compound, symmetry, theory, result
Ba2In4Ga3Bi, P-4m2, DFT-r2SCAN, width of the hyperbolic region 0.00 eV; average imaginary part of the interband relative permittivity (800–2500 nm) 35
trigonal Sn₂CaBa₃O₆, #164, r²SCAN shifted to the HSE06 gap, refractive index at 589 nm (E ⊥ c) 2.32; refractive index n in the crystallographic c direction at λ = 589 nm 2.14
rhombohedral Na₈OBr₃Cl₃, #166, r²SCAN+rVV10, Vzz at the O nucleus -0.31 ×10²¹ V/m²; asymmetry parameter of the electric field gradient at O 0.00; O NQCC (absolute value) 0.193 MHz; highest-frequency O NQR line 0.058 MHz; Vzz at the Br nucleus 3.47 ×10²¹ V/m²; asymmetry parameter of the electric field gradient at Br 0.93
CsMoO3(IO3), Pna21, DFT-r2SCAN, atomic volume 17.2 Å³/atom